Calculated properties

r2SCAN+D3(BJ) gives Sn3Se2S4 (P-1) (remark: doubtful) a hole mass (harmonic mean over directions) of 0.902 m_e.
PET-MAD-S 1.6 (machine-learned potential) gives the Bi_Sn defect (site 1 of 3) in Ba2CuZn3Sn4 (C222) (1 in every 12 substituted) a substitution energy of 0.10 eV.
HSE gives the Sr_i (q = 0) defect in Sr2LuBiO6 (C2/m) (supercell of 30 atoms) (remark: doubtful) a calculated widest gap near the Fermi level of 1.817 eV.
PET-MAD-S 1.6 (machine-learned potential) gives Ir2RhAl4 (P2/m) a shear modulus (Hill average) of 74.55 GPa, a Young's modulus (Hill average) of 194.8 GPa, a highest zone-centre vibration of the computed cell of 392.2 cm⁻¹, an energy of mixing from Ir3Al4 and Rh3Al4 in the R-3m structure of 6.175 meV/atom, a Poisson's ratio (Hill average) of 0.306 and a longitudinal speed of sound in a polycrystal of 5.284 km/s.
MS-PBEl predicts that A15 Nb3Ge has a density of states within about 0.4 eV of the Fermi level of 1.076 states/eV per atom.
r²SCAN gives F substituting for C in Nb2GaC MAX phase (P63/mmc) (1 in 8) a lattice constant a of 3.093 Å, a lattice constant c of 13.97 Å, a mean distance from the doped site to its 6 nearest neighbours of 2.369 Å and a change in volume per atom of 0.107 %.
GGA-PBEsol predicts that RbCrSe2 (R-3m) has a volume of 23.8 Å³ per atom.
MACE-MPA-0 (machine-learned potential) gives the Nb_Si (q = 0) defect in Nb4C2SiSn (P-6m2) (32-atom cell, chemical potentials of the pure elements) a formation energy of 2.26 eV.
HSE predicts that the Fe3Pt(100) surface (I4/mmm) (t_film = 5.5 Å) has a calculated band gap of 0.00 eV.
HSE gives the IrSiTe(100) surface (P21/c) (t_film = 17.3 Å) a surface energy of 0.89 J/m².
GGA-PBEsol gives the V_Ba (q = 0) defect in Ba2ScSnO6 (Fm-3m) (30-atom cell, chemical potentials of the pure elements) a formation energy of 9.62 eV.
r2SCAN+SOC gives Cu4SnPb7 (P-43m) a formation energy of 0.17 eV per atom.
LDA predicts that a neutral O vacancy (2-fold site) in SnZnGe2O6 (R3) (40-atom cell) has a density of states within about 0.4 eV of the Fermi level of 0.011 states/eV per atom.
PET-OMAD-S (machine-learned potential) predicts that CdPtGe (Pnma) (remark: doubtful: it relaxed to a cell whose proportions differ from the given one's by over 8%) has an elastic Debye temperature of 197.0 K.
HISS+SOC predicts that a 2D form of β-CuI (P-3m1) (2-layer) has an ionization potential of 5.67 eV. In the lab, CuI (F-43m) shows an ionisation energy of 5.2 eV.
r²SCAN predicts that the CsCl-type ZrCo(110) surface (t_film = 13.3 Å) (remark: not the ground state) has a surface energy of 1.99 J/m².